Calculated properties

Ba3SrSn2O8 in Amm2 | HSE06 | average volume per atom: 16 Å^3/atom
In2Al4PSb5 in Cm | MACE-MPA-0 (machine-learned potential) | average volume per atom: 30 Å^3/atom
lithium aluminate (LiAlO2) in I-42d, I-42d order | vdW-DF-C09 | theoretical Eg: 5.1 eV
RhCo7 in Fm-3m, +4.5% biaxial strain in the (001) plane, other dimensions held | r2SCAN | net magnetization: 1.8 μ_B/atom
Sc3Ni2Cu in P-3m1 | r2SCAN | electronic DOS in a window of about ±0.4 eV centered on the Fermi energy: 0.664 states/eV per atom | Hill shear modulus: 44.38 GPa | E_Hill: 117.3 GPa | C11: 170.5 GPa | C12: 80.99 GPa | C13: 76.94 GPa
CdZn2HgTe4 in I-4 | Stillinger-Weber (force field) (remark: without LO-TO splitting) | highest Γ-point phonon frequency: 264 cm⁻¹
TiMoCo6 in P-6m2, at 16 GPa | r2SCAN | dilatation ΔV/V: -5.239 %
RuGe2 in P4/mmm | WC (remark: doubtful: it includes the strain energy of another functional's geometry) | heat of formation: -0.2 eV/atom